Relaxed structures from a DFT study of tricarbonyl(2,3-dimethylbutadiene)ruthenium adsorbed on 4H-SiC(0001), with one OH on each top Si atom

They can include metastable forms and reference structures, such as a clean host or a free molecule. Learned potentials proposed many of the starting structures, and made any amorphous part.

A slab (C57H34O15RuSi48), relaxed in r2SCAN+rVV10 with the first 36 atoms held:
155
Lattice="10.6518 0 0 -5.3259 9.2248 0 0 0 32" pbc="T T F"
H 0 0 5
H 5.326 0 5
H 2.663 1.538 5
H 7.989 1.538 5
H 0 3.075 5
H 5.326 3.075 5
H -2.663 4.613 5
H 2.663 4.613 5
H 0 6.15 5
H 5.326 6.15 5
H -2.663 7.688 5
H 2.663 7.688 5
C 0 0 6.098
C 5.326 0 6.098
C 2.663 1.537 6.098
C 7.989 1.537 6.098
C 0 3.075 6.098
C 5.326 3.075 6.098
C -2.663 4.612 6.098
C 2.663 4.612 6.098
C 0 6.15 6.098
C 5.326 6.15 6.098
C -2.663 7.687 6.098
C 2.663 7.687 6.098
Si 3.551 0 6.729
Si 8.877 0 6.729
Si 0.888 1.537 6.729
Si 6.213 1.537 6.729
Si -1.775 3.075 6.729
Si 3.551 3.075 6.729
Si 0.888 4.612 6.729
Si 6.213 4.612 6.729
Si -1.775 6.15 6.729
Si 3.551 6.15 6.729
Si -4.438 7.687 6.729
Si 0.888 7.687 6.729
C 3.55 0.001 8.617
C 8.877 0.001 8.617
C 0.887 1.536 8.617
C 6.213 1.536 8.617
C -1.775 3.076 8.617
C 3.55 3.076 8.617
C 0.888 4.611 8.617
C 6.213 4.611 8.617
C -1.775 6.151 8.617
C 3.551 6.151 8.617
C 0.888 7.686 8.617
C 6.213 7.686 8.617
Si 2.663 1.539 9.246
Si 7.989 1.54 9.245
Si 0 3.073 9.246
Si 5.325 3.073 9.246
Si -2.663 4.614 9.246
Si 2.663 4.614 9.246
Si 0 6.148 9.246
Si 5.326 6.148 9.247
Si -2.663 7.689 9.246
Si 2.663 7.688 9.246
Si -0.001 9.223 9.245
Si 5.326 9.223 9.247
C 2.663 1.542 11.13
C 7.989 1.543 11.128
C 0 3.07 11.13
C 5.325 3.07 11.129
C -2.663 4.617 11.129
C 2.663 4.617 11.13
C 0 6.145 11.13
C 5.326 6.145 11.13
C -2.664 7.692 11.129
C 2.663 7.691 11.129
C -0.001 9.22 11.128
C 5.325 9.22 11.131
Si 1.775 0.006 11.765
Si 7.101 0.007 11.759
Si 4.438 1.531 11.764
Si 9.764 1.531 11.766
Si 1.775 3.081 11.765
Si 7.101 3.082 11.763
Si -0.888 4.604 11.764
Si 4.438 4.606 11.765
Si -3.551 6.156 11.765
Si 1.775 6.156 11.765
Si -0.889 7.68 11.763
Si 4.438 7.68 11.765
C 7.105 0.018 13.646
C 1.78 0.017 13.656
C 4.443 1.52 13.656
C 9.768 1.52 13.661
C 1.781 3.092 13.655
C 7.105 3.093 13.653
C -0.883 4.593 13.654
C 4.443 4.595 13.658
C -3.545 6.167 13.657
C 1.78 6.167 13.658
C -0.884 7.67 13.655
C 4.443 7.669 13.659
Si 2.675 1.557 14.267
Si 7.996 1.557 14.263
Si 0.012 3.054 14.269
Si 5.337 3.054 14.267
Si -2.651 4.631 14.264
Si 2.674 4.631 14.265
Si 0.009 6.128 14.263
Si 5.338 6.128 14.266
Si -2.651 7.707 14.267
Si 2.671 7.711 14.26
Si -5.314 9.205 14.266
Si 0.013 9.204 14.258
O 2.785 1.624 15.914
O 8.075 1.624 15.912
O 0.148 2.992 15.913
O 5.455 2.986 15.914
O -2.546 4.707 15.913
O 2.781 4.713 15.916
O 0.097 6.042 15.91
O 5.436 6.043 15.916
O -2.553 7.785 15.916
O 2.747 7.821 15.911
O -5.202 9.131 15.915
O 0.137 9.13 15.905
H 1.989 1.985 16.336
H 7.281 2.02 16.306
H 1.959 5.019 16.329
H 7.308 5.074 16.324
H 4.658 5.621 16.315
H -0.703 5.662 16.308
H -3.347 8.172 16.319
H 1.977 8.285 16.28
H -0.667 8.809 16.342
H 4.641 8.805 16.339
H -0.611 2.614 16.383
H 4.69 2.583 16.353
H 1.558 6.779 17.934
H 3.625 6.987 17.933
O -0.806 1.702 18.481
O 5.287 1.378 18.557
H 0.063 7.097 18.814
C 1.071 6.69 18.902
C 4.104 6.939 18.909
H 5.051 7.477 18.857
C 6.21 0.972 19.105
C 9.008 1.177 19.066
H 0.971 5.623 19.129
H 4.34 5.89 19.12
C 1.823 7.368 20.006
C 3.244 7.485 20.009
Ru 7.682 0.299 20.122
H 0.052 8.025 21.031
H 4.877 8.429 21.041
C 1.133 7.981 21.108
C 3.818 8.205 21.112
C 7.597 1.558 21.556
H 1.496 7.846 22.12
H 3.476 8.015 22.122
O 7.553 2.267 22.453

A slab (C57H34O15RuSi48), relaxed in r2SCAN+rVV10 with the first 36 atoms held:
155
Lattice="10.6518 0 0 -5.3259 9.2248 0 0 0 32" pbc="T T F"
H 0 0 5
H 5.326 0 5
H 2.663 1.538 5
H 7.989 1.538 5
H 0 3.075 5
H 5.326 3.075 5
H -2.663 4.613 5
H 2.663 4.613 5
H 0 6.15 5
H 5.326 6.15 5
H -2.663 7.688 5
H 2.663 7.688 5
C 0 0 6.098
C 5.326 0 6.098
C 2.663 1.537 6.098
C 7.989 1.537 6.098
C 0 3.075 6.098
C 5.326 3.075 6.098
C -2.663 4.612 6.098
C 2.663 4.612 6.098
C 0 6.15 6.098
C 5.326 6.15 6.098
C -2.663 7.687 6.098
C 2.663 7.687 6.098
Si 3.551 0 6.729
Si 8.877 0 6.729
Si 0.888 1.537 6.729
Si 6.213 1.537 6.729
Si -1.775 3.075 6.729
Si 3.551 3.075 6.729
Si 0.888 4.612 6.729
Si 6.213 4.612 6.729
Si -1.775 6.15 6.729
Si 3.551 6.15 6.729
Si -4.438 7.687 6.729
Si 0.888 7.687 6.729
C 3.551 0.001 8.617
C 8.877 0.001 8.617
C 0.888 1.536 8.617
C 6.214 1.536 8.617
C -1.775 3.076 8.617
C 3.551 3.076 8.617
C 0.888 4.611 8.617
C 6.214 4.611 8.617
C -1.775 6.151 8.617
C 3.551 6.151 8.617
C -4.438 7.686 8.617
C 0.888 7.685 8.617
Si 2.663 1.539 9.245
Si 7.989 1.539 9.246
Si 0 3.074 9.246
Si 5.326 3.073 9.246
Si -2.663 4.614 9.247
Si 2.663 4.614 9.245
Si 0 6.148 9.246
Si 5.327 6.148 9.246
Si -2.663 7.688 9.246
Si 2.663 7.689 9.246
Si -5.326 9.223 9.246
Si 0 9.222 9.246
C 2.663 1.542 11.128
C 7.989 1.542 11.129
C 0 3.071 11.13
C 5.326 3.07 11.129
C -2.663 4.616 11.131
C 2.664 4.616 11.128
C 0 6.145 11.13
C 5.327 6.146 11.13
C -2.662 7.691 11.13
C 2.663 7.692 11.128
C 0 9.219 11.129
C 5.327 9.22 11.129
Si 1.776 0.006 11.764
Si 7.101 0.005 11.764
Si 4.438 1.53 11.761
Si 9.765 1.532 11.764
Si 1.776 3.081 11.764
Si 7.102 3.081 11.765
Si -0.888 4.606 11.767
Si 4.438 4.606 11.763
Si -3.55 6.156 11.766
Si 1.776 6.156 11.763
Si -0.887 7.68 11.765
Si 4.438 7.681 11.764
C 1.782 0.016 13.655
C 7.107 0.015 13.656
C 4.443 1.518 13.65
C 9.77 1.522 13.654
C 1.782 3.091 13.656
C 7.106 3.09 13.658
C -0.884 4.595 13.661
C 4.444 4.596 13.655
C -3.545 6.166 13.659
C 1.782 6.166 13.651
C -0.882 7.669 13.658
C 4.444 7.671 13.655
Si 2.675 1.555 14.262
Si 8.003 1.554 14.263
Si 0.013 3.055 14.267
Si 5.335 3.053 14.256
Si -2.654 4.631 14.271
Si 2.676 4.632 14.265
Si 0.015 6.129 14.266
Si 5.338 6.132 14.263
Si -2.65 7.707 14.27
Si 2.675 7.704 14.264
Si -5.314 9.207 14.263
Si 0.012 9.204 14.264
O 2.789 1.631 15.912
O 8.112 1.621 15.912
O 0.124 2.987 15.914
O 5.404 2.959 15.907
O -2.568 4.699 15.921
O 2.777 4.713 15.914
O 0.151 6.063 15.91
O 5.438 6.062 15.913
O -2.539 7.777 15.917
O 2.779 7.773 15.914
O -5.197 9.145 15.906
O 0.109 9.132 15.915
H 1.986 1.979 16.331
H 7.303 1.95 16.33
H 4.604 2.549 16.278
H -0.676 2.642 16.34
H 1.972 5.078 16.318
H 7.309 5.12 16.326
H 4.619 5.74 16.323
H -3.329 8.141 16.35
H 1.972 8.117 16.327
H -0.688 8.75 16.317
H 4.674 8.78 16.347
H -0.604 5.668 16.371
H 4.932 4.262 17.948
H 6.551 2.992 17.994
O -4.188 8.016 18.522
O -0.77 5.002 18.564
H 4.069 5.552 18.806
C 4.493 4.551 18.901
H 7.865 2.294 18.958
C 6.815 2.589 18.971
H 6.221 1.683 19.131
H 3.661 3.867 19.102
C -3.822 7.109 19.122
C -1.719 5.264 19.155
C 5.471 4.497 20.036
C 6.555 3.57 20.074
Ru 7.373 5.627 20.193
H 4.665 6.221 21.033
C 5.391 5.422 21.133
H 8.341 3.071 21.162
C 7.436 3.667 21.204
C -2.463 6.602 21.623
H 5.525 5.074 22.149
H 7.032 3.785 22.202
O -2 7.154 22.513
